r²SCAN run on Ti3Si2 [P4/mbm] finished: shear modulus of elasticity = 113 GPa, Young's modulus of elasticity = 271 GPa
r²SCAN run on trigonal Th2CH2 [P-3m1, no. 164] finished: shear modulus of elasticity = 58 GPa, Young's modulus of elasticity = 150 GPa